trigonal AgCu(BF4)2 in P-3m1, mobile holes (h⁺); r²SCAN with spin–orbit coupling (remark: The undoped crystal's own electrons and holes change the coefficient by 10 μV/K or more up to 10¹⁹ per cm³ at 600 K and up to 10²⁰ at 900 K, and the second set's often at heavier doping and lower temperature too. Those values, of which some even have their sign reversed, hang on the gap, and on giving electrons and holes the same relaxation time. r2SCAN usually makes a gap too narrow. HSE06 gives these bands a gap of 3.28 eV; The holes are so heavy that they may hop rather than move in bands, which the calculation assumes); thermopower S with 1e+18 carriers/cm³ at 900 K -645 uV/K; thermopower S with 1e+19 carriers/cm³ at 900 K -771 uV/K; thermopower S with 1e+20 carriers/cm³ at 900 K 71 uV/K; thermopower S with 1e+21 carriers/cm³ at 900 K 296 uV/K